Simulation summary

- GeSi₅N₈ [Pm], -0.5% isotropic strain within the (010) plane: GFN1-xTB (tight binding) ΔE vs. the undeformed cell 0.697 meV per atom, half-trace of the in-plane stress tensor (compression negative) -1.941 GPa
- BiSbTe₃, free-standing 2D crystal, +2.4% equibiaxial in-plane strain: PBEsol+D3 ΔE vs. the undeformed cell 8.203 meV per atom, mean in-plane 2D stress (positive = tensile) 1.766 N/m
- MgCdZnO3 [Cm], +1.5% shear strain between [010] and [001]: GGA-PBEsol ΔE vs. the undeformed cell 0.481 meV per atom, shear component of the stress tensor 0.780 GPa
- In₄La₃Ge [I4/mcm], biaxially strained by +1.5% in the (110) plane, cell otherwise fixed: CHGNet 0.3.0 (machine-learned potential) ΔE vs. the undeformed cell 3.747 meV per atom, half-trace of the in-plane stress tensor (compression negative) 1.343 GPa
- orthorhombic nickel germanide [Pnma], uniaxial strain ∥ [100]: +0.8%: CHGNet 0.3.0 (machine-learned potential) ΔE vs. the undeformed cell 0.175 meV per atom, uniaxial stress σ (positive in tension) 0.460 GPa
- Si₃Ge₂Sn [P3m1], +1% isotropic strain within the (0001) plane: LDA ΔE vs. the undeformed cell 2.452 meV per atom, half-trace of the in-plane stress tensor (compression negative) 1.738 GPa
- ZrHf₃O₈ [Amm2], uniaxial strain ∥ [001]: -1%: GGA-PBEsol ΔE vs. the undeformed cell 1.229 meV per atom, uniaxial stress σ (positive in tension) -3.306 GPa
- AgYGe [P-62m], ε = -3% along [11-20], all other strain components zero: GGA-PBEsol ΔE vs. the undeformed cell 9.750 meV per atom, uniaxial stress σ (positive in tension) -5.320 GPa